DFT results

Crystal, Space group, Case, Method, Result
HfCoGe, Pnma, -, DFT-PBEsol, electronic DOS in a window of about ±0.4 eV centered on the Fermi energy 0.700 states/eV per atom
Sn₅Se₆, R-3m, with the lattice vectors of Sn₅Te₆, r²SCAN+rVV10, electronic DOS in a window of about ±0.4 eV centered on the Fermi energy 0.469 states/eV per atom
ScZrP₂, Fd-3m, -, MS-B86bl, electronic DOS in a window of about ±0.4 eV centered on the Fermi energy 0.345 states/eV per atom
In3Ga3PSb5, Pmm2, -, DFT-HSE06, electronic DOS in a window of about ±0.4 eV centered on the Fermi energy 0.320 states/eV per atom
Ti₂Si₂MoC₅, P3m1, "P3m1 ordered phase, 12% dissimilar pairs", DFT-r2SCAN, electronic DOS in a window of about ±0.4 eV centered on the Fermi energy 0.299 states/eV per atom; total energy with respect to the P3m1 configuration with 25% unlike-atom pairs 13.86 meV/atom
Sr₃Ca₃Pb₁₀, C2, with the lattice vectors of Sr₃Ca₃Sn₁₀, DFT-HSE06, electronic DOS in a window of about ±0.4 eV centered on the Fermi energy 0.381 states/eV per atom
Sr3Sc2O7, I4/mmm, +1.5% biaxial strain in the (001) plane, SOGGA, electronic DOS in a window of about ±0.4 eV centered on the Fermi energy 0.901 states/eV per atom; strain energy E_s 4.380 meV/atom; avg. in-plane stress (+ = tension) 3.369 GPa
HfZrNi₈As₄, Cmmm, +2% equibiaxial strain in (100), DFT-r2SCAN, electronic DOS in a window of about ±0.4 eV centered on the Fermi energy 0.704 states/eV per atom; strain energy E_s 9.059 meV/atom; avg. in-plane stress (+ = tension) 5.643 GPa